Computed values

At the DFT-r2SCAN level, Ti3Rh2In3 (space group P-62m, hexagonal) shows a lattice constant a of 7.293 Å, a lattice constant c of 3.064 Å, a density of 8.163 g/cm³ and a mean distance to the nearest neighbour of 2.738 Å.
According to DFT-PBEsol, UPd2Al3 (space group P6/mmm, hexagonal) (remark: not the ground state) has a lowest optical phonon at the zone centre (negative if imaginary) of 94.54 cm⁻¹.
At the DFT-HSE06 level, Sc4AuAg2Cd (space group R-3m, rhombohedral) shows an elastic constant C33 of 169.4 GPa, an elastic constant C44 of 35.28 GPa, a Poisson's ratio (Hill average) of 0.295, a longitudinal speed of sound in a polycrystal of 4.461 km/s, a transverse speed of sound in a polycrystal of 2.404 km/s and an elastic Debye temperature of 292.2 K.
At the DFT-PBEsol level, MnCoNi2 (space group Pmmm, orthorhombic) (-1.5% (001) biaxial strain) shows a density of states within about 0.4 eV of the Fermi level of 1.282 states/eV per atom, a largest spin moment on one atom of 2.761 μB, an energy relative to the unstrained cell of 6.624 meV/atom and a mean in-plane stress, positive in tension of -6.687 GPa.
According to DFT-r2SCAN, MgZr2Mo (space group P4/mmm, tetragonal) (+0.75% axial strain in the [001] direction) has a computed band gap of 0.00 eV.
According to DFT-HSE06, ScAgSe2 (space group P3m1) has a computed smallest direct gap of 2.427 eV.
At the DFT-r2SCAN level, Au7Cu2 (space group P-31m, trigonal) shows a lattice constant a of 4.985 Å, a lattice constant c of 6.849 Å, a density of 16.96 g/cm³ and a mean distance to the nearest neighbour of 2.746 Å.
According to MEAM (force field), Fe7Ni2 (space group P-3m1, trigonal) (+2.4% (0001) biaxial strain) has a volume of 12.1 Å³/atom.